DFT results

* cubic zirconium carbide (ZrC) (space group No. 225), Y solute, rich limits from the elemental reference phases or the onset of spontaneous vacancy formation, neglecting secondary compound phases: RPBE on r2SCAN geometries (remark: the same calculation in r2SCAN missed its lab check; this route is in doubt) activation energy for Zr-vacancy-mediated diffusion at equilibrium under Zr-rich conditions, referenced to the most stable site 10.69 eV, equilibrium Ea for Zr-vacancy-assisted diffusion from the ground-state site, C-rich 9.81 eV
* hexagonal zirconium diboride (ZrB2) (space group No. 191), Sn solute, rich limits from the elemental reference phases or the onset of spontaneous vacancy formation, neglecting secondary compound phases: RPBE on r2SCAN geometries (remark: the same calculation in r2SCAN missed its lab check; may not be converged with the cell's size; this route is in doubt) activation energy for Zr-vacancy-mediated diffusion at equilibrium under Zr-rich conditions, referenced to the most stable site 10.51 eV, equilibrium Ea for Zr-vacancy-assisted diffusion from the ground-state site, B-rich 6.50 eV